Computed values

Calculations on the gas-phase reaction CHCF → CHC + F with rev-vdW-DF2//PBE0-D3(BJ) (remark: not checked against measurements) yield a reaction enthalpy at 298 K of 580.2 kJ mol⁻¹.

With HSE06 on r2SCAN geometries, we obtain for an In atom (neighbours O at 2.05, 2.08, 2.08, 2.25 and 2.41 Å; nearest metal Zn at 2.85 Å; 5.02 Å from the defect) at an O vacancy holding one H (charge 0; as H on metal; the missing O was bonded to 2 In, 1 Ga and 1 Zn; nearest metals Zn at 1.9 Å, Ga at 2.0 Å, In at 2.1 Å, In at 2.2 Å and Ga at 3.7 Å) in amorphous oxide with a metal composition of In:Ga:Zn = 3:1:2 (remark: a learned potential made the glass; it may ionize in a larger cell; this form is never the stable one in HSE06) a local s spin magnetization inside the PAW sphere of 0.003 electrons, an on-site p spin magnetisation within the PAW radius of 0.000 electrons and a spin-up minus spin-down d occupation in the atom's PAW sphere of 0.000 electrons.

Calculations on zinc oxide (#186) (wurtzite-type, sheared along [11-2-3] on (11-22) with the remaining stresses relaxed to zero) with GGA-PBEsol yield a true shear stress at a shear strain of 17.5% of 5.82 GPa, a true shear stress at a shear strain of 18.4% of 5.64 GPa, a true shear stress at a shear strain of 19.2% of 5.31 GPa and a true shear stress at a shear strain of 21% of 1.11 GPa.

With r2SCAN+rVV10, we obtain for the InP(110)-supported Ag_4 cluster (bare support) (adsorption only, no surface reaction) (remark: this method missed its lab check; an atom lies within the surface; the flat form isn't level) an energy of the heaped or upright form less the flat-lying form of -0.04 eV.

Calculations on SiI3N(CH3)2 adsorbed on Si-terminated C49-TiSi2(021) (axes a < c < b) with rev-vdW-DF2 (remark: some starts fell apart, so it may be short-lived) yield a smallest bond length between I of the adsorbate and Si of the surface of 2.85 Å, a smallest bond length between I of the adsorbate and Ti of the surface of 2.94 Å, a C-N bond length of the adsorbed species of 1.48 Å, a N-Si bond length of the adsorbed species of 1.80 Å and a maximum Si-I bond length within the adsorbate of 2.68 Å.

Calculations on the reaction N-H* + InMe3 → N-InMe2* + CH4 (first ligand exchange) on α-cristobalite SiO2(101) with 4.9 NH2 per nm² (1.63 nm² cell) with HSE06-D3(BJ)//r2SCAN+rVV10 with a ωB97M-V cluster correction (remark: not checked against measurements; the surface is metastable, as it has a lower form) yield an initial-state adsorption energy ΔE_ads (negative if energetically favourable) of -1.19 eV, a ΔE from infinitely separated reactants to infinitely separated products of -1.17 eV, an energy change on going from infinitely separated reactants to surface-bound products, before any desorb of -1.39 eV and a volatile by-product desorption energy of 0.22 eV.

Calculations on splitting of CHCO* into co-products CH* and CO* on the (0001) face of cobalt with rev-vdW-DF2 (remark: this method missed its lab check) yield an activation barrier relative to the adsorbed reactant of 0.44 eV.

With HSE06//r2SCAN+rVV10, we obtain for initially bare Si0.5Ge0.5(100), with buckled dimers (p(2×2)), after adsorbing 8.2 Br per nm² (1.23 nm² cell) (remark: a rebuilt layer, which a real surface needn't reach; one random arrangement of the alloy; r2SCAN+rVV10 missed its lab check on level shifts) a shift of the vacuum level from the unmodified surface, relative to the potential deep in the slab of 0.85 eV.

With r²SCAN, we obtain for Hf₀.₅Zr₀.₅O₂ (polar orthorhombic Pca2₁) doped with Pb on 6.25% of the cation sublattice and charge-balanced by vacancies on 3.12% of O sites (fully relaxed, one Hf₁₅Zr₁₅Pb₂O₆₂ special quasirandom structure (SQS), single-domain, x_1 along the long axis and x_3 along P, with P referenced to fluorite) (remark: not checked against measurements) a piezoelectric coefficient d33 of -1.3 pm/V, a piezoelectric coefficient d31 of -4.0 pm/V, a piezoelectric coefficient d32 of -3.3 pm/V, a piezoelectric coefficient d15 of -3.7 pm/V, a piezoelectric coefficient d24 of 7.2 pm/V and a piezoelectric strain coefficient d33,f of a laterally clamped film, along c of -3.47 pm/V.

With PBE0-D3(BJ)//ωB97X-D3(BJ), we obtain for the gas-phase DEA reaction C₂F₅I + e⁻ → CF₃CFI + F⁻ (parent molecule: pentafluoroiodoethane) (remark: not checked against measurements) a thermodynamic threshold energy at 0 K of 1.48 eV.

With rev-vdW-DF2, we obtain for the decomposition of surface-bound CH₂NC(CH₃)NC to surface-bound CHNC(CH₃)NC and hydrogen adatom on Ir(111) (remark: not checked against measurements) a surface reaction energy ΔE, each adsorbate in its own cell of -0.16 eV.

With PBE0-D3(BJ), we obtain for the gas-phase reaction Mg(acac)2(NHMe2) → Mg(acac)2 + HNMe2 (acac: acetylacetonato) (remark: not checked against measurements) a bond dissociation enthalpy at 298 K of 64.2 kJ mol⁻¹ and an entropy of reaction at 298 K and 1 bar of 149 J/(mol K).

With PBEsol ΔSCF on r2SCAN+rVV10 geometries, we obtain for a C atom (in C12H27HfO3; bonded to O and 3 C; one of 3 alike) of the adsorbed product of the step O-H* + Hf(OtBu)4 → O-Hf(OtBu)3* + tBuOH on hydroxyl-terminated α-Al₂O₃(0001) at a bridging OH coverage of 15.3 nm⁻² (surface concentration Γ = 0.73 nm⁻²) (remark: not checked against measurements; the product may have lower forms) a core-level C 1s binding-energy shift (relative to C bonded to O and 3 C in gaseous Hf(OtBu)4) of -1.26 eV.

Calculations on an O atom (bonded to 2 Ga and 1 Zn; 3.13 Å from the defect) at an O vacancy (charge +2; the missing O was bonded to 3 Ga; nearest metals Ga at 2.0 Å, Ga at 2.2 Å, Ga at 2.4 Å, Zn at 3.1 Å and Ga at 3.1 Å) in amorphous oxide of Ga and Zn in the atomic ratio 2:1 with r²SCAN (remark: not checked against measurements; a learned potential made the glass; without the cell's charged background, about 0.2 eV higher per unit of positive charge; with the core hole its sign may differ) yield an initial-state O 1s core-level binding energy shift relative to the O average in the defect-free film of 0.15 eV and an initial-state contribution to the O 1s binding energy shift, referenced to the same atom with no defect present of -0.02 eV.

With r²SCAN, we obtain for the 10 O atoms (those within 4 Å of the defect) at an O vacancy holding one H (charge -1; as H on metal; the missing O was bonded to 2 In and 2 Ga; nearest metals Ga at 2.0 Å, In at 2.2 Å, In at 2.4 Å, Ga at 2.5 Å and Ga at 3.3 Å) in amorphous In-Ga oxide (In:Ga = 3:1) (remark: not checked against measurements; a learned potential made the glass; it may ionize in a larger cell; metals trap two of the electrons, and in HSE06 such forms are almost never as stable as charge +1; includes a lasting rearrangement of the glass; without the cell's charged background, about 0.2 eV higher per unit of positive charge) an average initial-state O 1s BE shift vs. the same atoms in the defect-free cell of 0.26 eV.

With r2SCAN+rVV10//rev-vdW-DF2, we obtain for solid Zn(phen)(acac)2 (molecular crystal, space group Pbcn, 4 formula units per primitive cell) (remark: the same calculation in rev-vdW-DF2 missed its lab check on differences between like compounds) a magnitude of the static lattice energy (vibrations neglected) of 204.4 kJ mol⁻¹ and an approximate solid-to-gas enthalpy change at 298 K (static energy change − 2RT) of 199.5 kJ mol⁻¹.